First-principles data

At the HISS level, oxygen vacancy (V_O) close to the interface between amorphous La₂O₃ and amorphous HfO₂ (at a depth of 5.2 Å in amorphous HfO₂ from interface 2, 3-fold coordinated by Hf) (remark: one site in one model; a metastable level in HSE06; the glass itself may hold the carrier; includes a wider rearrangement of the stack; not converged with the cell's size; a lower structure may be missing; the same calculation in HSE06 missed its lab check) shows a transition level above valence band of amorphous La2O3 (+2/+1) of 4.38 eV. According to TASK, interstitial hydrogen near the interface between amorphous La₂O₃ and the underlying amorphous SiO₂ (layer: amorphous La₂O₃, distance from interface 2: 1.6 Å, bonded atoms: 1 La + 1 O (charge +1), 4 La (charge -1)) (remark: one site in one model; includes a wider rearrangement of the stack; not converged with the cell's size; its depth differs with its charge; the same calculation in HSE06 missed its lab check) has a transition level above valence band of amorphous La2O3 (+1/-1) of 2.74 eV.